Q: What does r²SCAN give for CoPtO4 (I41md) (spins ferromagnetic)?
A: The formation energy from the elements is -0.86 eV/atom.

Task: estimate the AM05 result for rhombohedral In₃Al₂P₄As (R3m, rhombohedral) (remark: doubtful: it includes the strain energy of another functional's geometry).
Answer: formation energy from the elements -0.30 eV/atom

Task: estimate the MACE-MPA-0 (machine-learned potential) result for rhombohedral Cd₂HgZn₂Te₅ (R3m, rhombohedral).
Answer: formation energy from the elements -0.41 eV/atom

Q: What does r2SCAN-L give for cubic MgAlBr₆ (Fm3̄m, cubic)?
A: The formation energy from the elements is -1.06 eV/atom.

Task: estimate the HSE06 result for MnCrB4 (P6/mmm) (remark: doubtful).
Answer: formation energy from the elements -0.19 eV/atom

Q: What does HSE06 give for tetragonal Pd₄Ag₂AlZn (P4/mmm, tetragonal)?
A: The formation energy from the elements is -0.63 eV/atom.

Task: estimate the LDA result for orthorhombic I₃F (Cmc2₁, orthorhombic) (remark: doubtful: it includes the strain energy of another functional's geometry).
Answer: formation energy from the elements -0.80 eV/atom

Task: estimate the GGA-PBEsol result for RePt5 (P-62m).
Answer: formation energy from the elements -0.01 eV/atom

Task: estimate the RPA@PBEsol result for ScNiNS (P4/mmm) (remark: doubtful: it includes the strain energy of another functional's geometry).
Answer: formation energy from the elements -0.94 eV/atom

Task: estimate the r2SCAN+SOC result for Hg6Cu (R-3m).
Answer: formation energy from the elements 0.09 eV/atom

Task: estimate the optB86b-vdW result for orthorhombic Mn₃CoPtNi₇ (Pmm2, orthorhombic) (remark: doubtful: it includes the strain energy of another functional's geometry).
Answer: formation energy from the elements -0.09 eV/atom

Q: What does vdW-DF2 give for rhombohedral PbSi₆C₃Ge₄ (R3m, rhombohedral) (remark: doubtful: it includes the strain energy of another functional's geometry)?
A: The formation energy from the elements is 0.48 eV/atom.